First-principles data

the AlSb(110) surface (11.0 Å film) was studied in rVV10, where its specific surface energy equals 0.7 J/m². Within MACE-MPA-0 (machine-learned potential), the (100) surface of ScGaO3 (C2/m) (12.5 Å film) is found to have a specific surface energy of 0.5 J/m². Within r²SCAN, the tetragonal LaVO4(110) surface (I41/amd, no. 141) (10.5 Å film) is found to have a specific surface energy of 0.8 J/m². Within WC, the Cr3Te(110) surface (Fm-3m, no. 225) (8.3 Å film) (remark: doubtful: it includes the strain energy of another functional's geometry) is found to have a specific surface energy of 1.1 J/m². Within GGA-PBE, the (010) surface of Sn3SiGe2C6 (Cm) (5.1 Å film) is found to have a specific surface energy of 1.6 J/m². Within BLYP, the LaTe2(100) surface (Pma2, no. 28) (11.3 Å film) (remark: doubtful: it includes the strain energy of another functional's geometry) is found to have a specific surface energy of 0.3 J/m². Within GGA-PBEsol, the D022-TiGa3(100) surface (3.8 Å film) is found to have a specific surface energy of 1.6 J/m². the AlBN2(11-20) surface (P3m1, no. 156) (5.7 Å film) was studied in PET-OMAD-S (machine-learned potential), where its specific surface energy equals 0.8 J/m². The (110) surface of AgCd (Pm-3m) (9.4 Å film) was studied in SevenNet-0 (machine-learned potential), where its specific surface energy equals 0.6 J/m². Within GGA-PBEsol, the TiNbSi4(110) surface (F222, no. 22) (4.1 Å film) is found to have a specific surface energy of 2.2 J/m². Within GGA-PBE, the polar orthorhombic ZrO2(100) surface (5.2 Å film) (remark: doubtful: it includes the strain energy of another functional's geometry) is found to have a specific surface energy of 1.0 J/m². When ZrO2 (phase not stated) is measured, the mean surface energy is 0.6 J/m². the B2 FeAl(110) surface (8.1 Å film) was studied in PBE+rVV10L (remark: doubtful: it includes the strain energy of another functional's geometry), where its specific surface energy equals 2.2 J/m². Within GGA-PBEsol, the ordered Cd0.5Zn0.5O(11-20) surface (P3m1, no. 156) (6.7 Å film) is found to have a specific surface energy of 0.8 J/m². the Pb3SSe2(010) surface (Immm, no. 71) (6.0 Å film) was studied in SevenNet-0 (machine-learned potential), where its specific surface energy equals 0.1 J/m². Within RPBE+D3, the beta-BeO(001) surface (6.7 Å film) (remark: doubtful: it includes the strain energy of another functional's geometry) is found to have a specific surface energy of 2.5 J/m². Within optB88-vdW, the (001) surface of NiNbO4 (P2/c) (5.0 Å film) (remark: doubtful: it includes the strain energy of another functional's geometry) is found to have a specific surface energy of 1.3 J/m². Within PBE+D3(BJ), the MgSiO3(001) surface (C2/m, no. 12) (16.7 Å film) (remark: doubtful: it includes the strain energy of another functional's geometry) is found to have a specific surface energy of 1.9 J/m². the GaTaC2(11-20) surface (R3m, no. 160) (3.4 Å film) was studied in PET-MAD-S 1.6 (machine-learned potential), where its specific surface energy equals 1.9 J/m². Within PET-OMat-S (machine-learned potential), the MnCu(11-20) surface (R-3m, no. 166) (6.4 Å film) (remark: not the ground state) is found to have a specific surface energy of 1.7 J/m². Within PET-OMat-S (machine-learned potential), the rock salt ZnO(001) surface (8.5 Å film) is found to have a specific surface energy of 0.6 J/m². Within rigid-ion Morse (force field), the Fe2O3(0001) surface (R-3c, no. 167) (8.8 Å film) is found to have a specific surface energy of 3.7 J/m². In experiments on Fe2O3 (haematite, R-3c), the mean surface energy is 1.357 J/m² (surface free energy in vacuo). the L10 CoPt(110) surface (9.5 Å film) was studied in WC (remark: doubtful: it includes the strain energy of another functional's geometry), where its specific surface energy equals 2.5 J/m². Within GGA-PBE, the (11-20) surface of Al5AsSb4 (R3m) (4.3 Å film) (remark: doubtful: it includes the strain energy of another functional's geometry) is found to have a specific surface energy of 0.4 J/m². the 2H-BaMnO3(11-20) surface (P63/mmc, no. 194) (8.6 Å film) was studied in GGA-PBE (remark: not the ground state), where its specific surface energy equals 0.7 J/m².